Task: estimate the HSE06 on r2SCAN geometries result for an O atom (bonded to 1 In and 2 Ga; 3.51 Å from the defect) at interstitial H (charge -1; as H on metal; nearest metals Ga at 1.6 Å, Ga at 2.9 Å, In at 3.4 Å, In at 3.4 Å and Ga at 3.5 Å) in indium gallium oxide (amorphous, 1 In per 5 Ga) (remark: such values missed their lab check; a learned potential made the glass; usually not the lowest form at this charge).
Answer: ¹⁷O quadrupolar coupling constant C_Q 5.53 MHz

Q: What does LAK on r2SCAN geometries give for an O atom (bonded to 2 Ga and 1 Zn at 1.83 to 1.99 Å) in gallium zinc oxide (amorphous, 5 Ga per 1 Zn) (pristine, quenched model 6) (remark: such values missed their lab check; a learned potential made the glass)?
A: The ¹⁷O quadrupolar coupling constant C_Q is 4.70 MHz.

Q: What does r2SCAN with semicore states give for an O atom (bonded to 1 In and 2 Ga at 1.82 to 2.05 Å) in amorphous In-Ga-Zn-O (In:Ga:Zn = 1:2:1) (pristine, quenched model 7) (remark: such values missed their lab check; a learned potential made the glass)?
A: The ¹⁷O quadrupolar coupling constant C_Q is 3.85 MHz.

Q: What does r2SCAN with semicore states give for an O atom (bonded to 4 In at 2.07 to 2.32 Å) in amorphous In-Ga-Zn-O (In:Ga:Zn = 3:2:1) (pristine, quenched model 3) (remark: such values missed their lab check; a learned potential made the glass)?
A: The ¹⁷O quadrupolar coupling constant C_Q is 2.62 MHz.